Simulation summary

Task: estimate the r2SCAN result for the ordered Sc₀.₂₅Al₀.₇₅N (010) surface (Amm2).
Answer: surface energy γ 2.15 J/m²

Q: What does r2SCAN+rVV10 give for CsLaCdTe₃ (Cmcm)?
A: The density ρ is 5.40 g/cm³, the energy above the convex hull of competing phases is -20 meV atom⁻¹ and the E_coh per atom is 3.68 eV/atom.
Experiment gives CsLaCdTe3 (Cmcm) a density of 5.404 g/cm³ (orthorhombic, calculated from X-ray cell).

Q: What does r2SCAN give for the Ba₈Sr₇Bi₈MgIn₈O₄₈ (12̄1) surface (P1)?
A: The surface energy γ is 1.15 J/m².

Task: estimate the r2SCAN result for Fe5Ga3Ge2 (P4/mmm).
Answer: density ρ 7.83 g/cm³, energy above the convex hull of competing phases 176 meV atom⁻¹, E_coh per atom 3.88 eV/atom and N(EF) 0.40 per eV per atom